Computed values

| crystal | system | method | remark | isotropic hyperfine coupling to arsenic-75 [MHz] | ⁷⁵As dipolar hyperfine coupling A_dip (A∥ = A_iso + 2A_dip) [MHz] |
|---|---|---|---|---|---|
| cubic AsGa | As_Ga-B_Ga, charge +1, spin 1/2, about Cs symmetry, nucleus: As with 4 As at 2.49 to 2.65 Å, part of the defect, 2.65 Å from the atom with the most spin | DD-PBE0 on HSE06 geometries | the isotropic part lacks core polarization | 2258 | -12.8 |